* tantalum(V) oxide [Cmmm]: DFT (PBEsol) energy per atom referenced to the I4/mmm structure -149.8 meV/atom
* barium disulfide [Cmmm]: r2SCAN meta-GGA (remark: doubtful: it includes the strain energy of another functional's geometry) energy per atom referenced to the I4/mmm structure 8.76 meV/atom
* silicon dioxide [I4₁/amd]: BKS (force field) energy per atom referenced to the I4/mmm structure -201.8 meV/atom
* niobia [P2/m]: DFT (PBE) energy per atom referenced to the I4/mmm structure -81.98 meV/atom